DFT results

Q: What does B2GP-PLYP-D3(BJ)//ωB97X-D3(BJ) give for gaseous Zn(CH2tBu)Cl (name: chloro(neopentyl)zinc)?
A: The vertical IP is 9.95 eV.

Q: What does DFT-LDA give for TbScO3 with the perovskite structure (SG Pnma, relaxed to σij = 0, pseudocubic a ≤ b ≤ c, one domain, 0 K, fixed strain)?
A: The static κ along the a axis is 27.1, the static dielectric tensor component εbb is 22.8 and the static dielectric constant along c is 22.8.

Q: What does DFT (r2SCAN) give for a Ga atom (with a share of the trapped electrons; neighbours O at 1.91, 1.92 and 1.94 Å; nearest metal Zn at 2.51 Å; 1.72 Å from the defect) at an O vacancy holding one H (charge -1; as H on metal; the missing O was bonded to 1 Ga and 2 Zn; nearest metals Zn at 1.6 Å, Ga at 1.7 Å, Zn at 2.1 Å, Zn at 2.8 Å and Zn at 3.7 Å) in a-InGaZnO4 at a low density of 5.24 g/cm³ (remark: not checked against measurements; a learned potential made the glass; it may ionize in a larger cell; metals trap two of the electrons, and in HSE06 such forms are almost never as stable as charge +1; without the cell's charged background, about 0.2 eV higher per unit of positive charge; with the core hole its sign may differ)?
A: The initial-state contribution to the Ga 1s binding energy shift from the average over Ga atoms in the defect-free film is -0.19 eV and the initial-state gallium 1s core-electron binding energy minus that of the same atom without the defect is -0.10 eV.

Task: estimate the RPBE//rev-vdW-DF2 result for release of N,N'-dimethylacetamidinate from adsorbed Al(Me-amd)I2 as Me-amd*, leaving AlI2*, on Al/Ir-terminated IrAl(110) (Me-amd: N,N'-dimethylacetamidinate) (remark: this method puts whole depositions too far uphill; an adsorbate has partly split).
Answer: surface reaction energy ΔE, each adsorbate in its own cell -0.04 eV

Task: estimate the RPBE result for the (20-23) twin boundary in WC-type WC (remark: not checked against measurements).
Answer: excess energy of the grain boundary per unit area 3.065 J/m^2

Q: What does r²SCAN+rVV10 give for a single iridium adatom at a close-packed step of Rh(100) (remark: the program warned about an electronic state; the slab's magnetism may be an artefact)?
A: The step-foot site energy referenced to the terrace is -0.423 eV.

Task: estimate the DLPNO-CCSD(T)/CBS//B3LYP-D4 plus ωB97M-V/SMD solvation result for aqueous-phase hydrolytic cleavage of the Si–F bond of SiH3-F with H3O⁺ as the acid (3 additional explicit water molecules, 1 M etchant, associative mechanism) (remark: this method missed its lab check; the change with temperature is unreliable; probably too high, as the hydronium must stay beside the bond).
Answer: base-10 logarithm of the per-bond Eyring rate in s⁻¹ at 80 °C and an etchant concentration of 1 mol L⁻¹ -0.2 and base-10 logarithm of the per-bond Eyring rate in s⁻¹ at 160 °C and an etchant concentration of 1 mol L⁻¹ 0.9

Q: What does r²SCAN on r²SCAN+rVV10 geometries give for a Cl atom (in CH3Cl2Si; bonded to Si) of reacted SiMeCl3 (split into CH3Cl2Si (on Al and O) and Cl (on Al)) on bare alpha-Al2O3 (0001) (at a coverage of 0.73/nm²) (remark: other products may be lower)?
A: The Bader effective charge of chlorine in the ground state is -0.74 e, the QTAIM charge of Cl in the presence of the core hole, including the hole's charge is 0.03 e and the number of electrons gained by the adsorbate on core-hole formation from Bader analysis, which overestimates the charge transfer is 0.12.